Calculations on VLi2OF4 (Cmcm, no. 63) with r²SCAN+U (remark: the magnetic order is undecided) yield a highest magnetic moment on any atom of 0.80 μB, a saturation magnetization of 0.13 T and a magnetic energy difference ΔE = E_other − EFM (lowest-energy other order) of 0.0 meV per magnetic atom.
With r2SCAN meta-GGA, we obtain for Ti3ZrC2 (P-3m1, no. 164) a highest magnetic moment on any atom of 0.05 μB, a saturation magnetization of 0.06 T and an absolute spin polarisation at the Fermi level of 8 %.
Calculations on V2NbO6 (P4_2/mnm, no. 136) with r2SCAN meta-GGA (remark: the magnetic order is undecided) yield a highest magnetic moment on any atom of 1.17 μB, a saturation magnetization of 0.37 T and a magnetic energy difference ΔE = E_other − EFM (lowest-energy other order) of 0.0 meV per magnetic atom.
When MnF2 (P42/mnm) is measured, the ordered moment is 5 μB (rutile, for Mn). Calculations on rutile MnF2 (P42/mnm) with r²SCAN+U yield a highest magnetic moment on any atom of 4.26 μB, a saturation magnetization of 0.00 T and a magnetic energy difference ΔE = E_other − EFM (lowest-energy other order) of -18 meV per magnetic atom.
Experimentally, Fe (Im-3m) has a saturation magnetisation of 2.154 T (approximate). Experimentally, Fe (fcc, Fm-3m) has an ordered moment of 0.7 μB (for Fe, metastable fcc phase). Calculations on hcp Fe with r2SCAN meta-GGA yield a highest magnetic moment on any atom of 2.87 μB, a saturation magnetization of 2.65 T, an absolute spin polarisation at the Fermi level of 74 % and a magnetic energy difference ΔE = E_other − EFM (lowest-energy other order) of 110 meV per magnetic atom.